DFT results

We ran r2SCAN+rVV10 on Na2Y2Hg3 intermetallic [R-3m, No. 166] and found that its magnetic moment per atom is 0.0 μB/atom. We ran DFT (r2SCAN) on CdF6Si [R-3, No. 148] and found that its magnetic moment per atom is 0.0 μB/atom. We ran DFT (r2SCAN) on CaF2 [P42/mnm] and found that its magnetic moment per atom is 0.0 μB/atom. When the lutetium zirconium arsenide LuZr2As3 [R-3m, No. 166] is calculated with DFT (r2SCAN), the magnetic moment per atom is 0.0 μB/atom. When the hafnium zirconium nitride Hf12ZrN7 [R-3, No. 148] is calculated with DFT (r2SCAN), the magnetic moment per atom is 0.0 μB/atom. When Cs4RbTh10Ga24 intermetallic [Pmm2, No. 25] is calculated with r2SCAN+rVV10 (remark: the magnetic order is undecided), the magnetic moment per atom is 0.0 μB/atom. We ran DFT (r2SCAN) on Cu4ZnAl [Pmmn] and found that its magnetic moment per atom is 0.0 μB/atom. We ran DFT-PBEsol on BaS4Sb4Sc7 [Pmmm, No. 47] and found that its magnetic moment per atom is 0.0 μB/atom. We ran r2SCAN+U on Mn6VSi11O30 [P-1] (remark: the magnetic order is undecided) and found that its magnetic moment per atom is 0.2 μB/atom. When the francium cadmium arsenide FrCdAs [P4/nmm, No. 129] is calculated with r2SCAN+rVV10, the magnetic moment per atom is 0.0 μB/atom. We ran DFT (r2SCAN) on CRu2SiW3 [Fd-3m, No. 227] and found that its magnetic moment per atom is 0.0 μB/atom. We ran DFT (r2SCAN) on the iron titanium oxide Fe2Ti3O9 [C2/c, No. 15] and found that its magnetic moment per atom is 0.0 μB/atom.